crystal, space group, functional, V/N [A^3/atom]
HfPdCuIn, F4̄3m, DFT-r2SCAN, 16.8